DFT results

Mg5Rh4In [P4/mmm], neutral magnesium self-interstitial (Mg(i)), 40-atom cell, from the pure elements by PET-OMat-S (machine-learned potential) -> defect formation enthalpy ΔHf 2.64 eV
HfMn3Pt12 [P4/mmm], neutral platinum vacancy (VPt) (site 4 of 5), 32-atom cell, from the pure elements by PBEsol -> defect formation enthalpy ΔHf 1.90 eV
Ta2WB2 [P4/mbm], (100) face, 18.2 Å film by PBEsol -> surface energy per unit area 4.05 J/m^2
L12 AuCu3 [Pm-3m], Pt substituting for Au, 1 in 8 by r2SCAN -> cell parameter a 3.728 Å, mean dopant-site bond length (CN = 12) 2.614 Å, relative variation of the volume per atom -0.684 %
Co2NiAl3 [P3m1], neutral cobalt on the nickel site (CoNi), 54-atom cell by r2SCAN (remark: doubtful: the cells may differ in a second way, such as a distortion that only some of them made, so their differences needn't come from the stated change) -> largest atomic shift in the host crystal 0.065 Å
SiN2 [Pa-3], Cd substituting for Si, 1 in 16 by HSE06 -> cell parameter a 4.466 Å, mean dopant-site bond length (CN = 6) 2.093 Å, relative variation of the volume per atom 3.070 %
LaY5Bi6 [C2/m], (010) face, 13.4 Å film by HSE06 -> theoretical band gap Eg 0.00 eV
CoCu5Pd3 [Imm2] by MACE-MPA-0 (machine-learned potential) -> E_f -0.03 eV/atom
Y3MnAl3Si2 [P-62m], Sc substituting for Y, 1 in 9 by HSE06 (remark: not the ground state) -> DOS near EF (about ±0.4 eV) 0.350 states/eV per atom, spin polarization P close to the Fermi level 1.45 %, total magnetic moment per cell 10.19 μ_B, largest atomic spin magnetic moment 3.835 μ_B
Ag2SiS3 [P21/c], platinum-for-silver substitution (PtAg) (4-fold site), 12.5% Pt by PBEsol (remark: doubtful) -> total magnetic moment per cell 0.499 μ_B
Pt7Ag5 [C2/m], (001) surface, 6.9 Å film by EAM (force field) -> surface energy per unit area 2.22 J/m^2
Ni3AuSb8 [R-3], neutral nickel on the antimony site (NiSb) (next to 3 Ni and 1 Sb), 48-atom cell, from the pure elements by r2SCAN -> defect formation enthalpy ΔHf 2.39 eV
NbWMo6 [P4/mmm] by PBEsol -> DOS near EF (about ±0.4 eV) 0.518 states/eV per atom
Ge7Si4C3 [Cm] by LDA -> DOS near EF (about ±0.4 eV) 0.090 states/eV per atom
BeZnS2 [Pmc21], (010) face, 6.3 Å film by HSE06 -> EA 2.41 eV
Ba2LaRhO6 [Fm-3m], (110) face, 6.0 Å film by r2SCAN+D3(BJ) -> ionisation energy 3.65 eV
Ba2CuZn [P63/mmc], (10-11) face, 11.2 Å film by PBEsol -> surface energy per unit area 0.64 J/m^2
CaThBr6 [Pmma], sheet, 2 layers by HSE06+D3(BJ) (remark: doubtful: the cell may not be fully relaxed) -> theoretical band gap Eg 3.31 eV
GeSiO4 [Pc] by r2SCAN (remark: doubtful) -> direction-averaged hole mass mh (harmonic mean) 3.614 m0
NbSnS2Se2 [C2/m] by r2SCAN+rVV10 -> cell parameter a 6.213 Å, unit-cell parameter b 3.586 Å, length of lattice vector c 12.13 Å, mass per unit volume 5.328 g/cm³, mean distance to the closest neighbouring atom 2.585 Å, average nearest-neighbor distance around Sn (CN = 6) 2.554 Å
Ca3Ag2F8 [P2/m], (100) face, 13.3 Å film by HSE03+SOC -> EA 3.16 eV
Zr4Ru5Ga [P4/mmm] by SG4 -> DOS near EF (about ±0.4 eV) 0.314 states/eV per atom
PbSn2Te3 [Immm] by HSE06 -> theoretical max. energy gap near EF 0.496 eV, theoretical occupied-unoccupied gap 0.496 eV
SrScPd2Al [I-4m2], (100) surface, 4.3 Å film by r2SCAN+D3(BJ)-ATM -> work function Φ 2.97 eV